At the BEEF-vdW level, zirconium iron antimonide (Zr5FeSb3) (P6_3/mcm) shows an electronic density of states near the Fermi level (within about 0.4 eV) of 0.702 states/eV per atom, a degree of spin polarisation around EF of -2.64 % and a largest local magnetic moment (spin contribution) of 1.407 Bohr magnetons.
According to r²SCAN, the (1 0 0) facet of Nb-Ni-Al compound NbNiAl2 (I-4m2) (t_film = 5.7 Å) has a vacuum work function of 4.3 eV.
According to HSE06, scandium hafnium nitride (Sc2HfN3) (P-3m1) has an electronic density of states near the Fermi level (within about 0.4 eV) of 0.149 states/eV per atom.
At the EV93 level, the (110) surface of La3AuS6 (P-1) (3.6 Å film) shows a calculated band gap of 1.2 eV.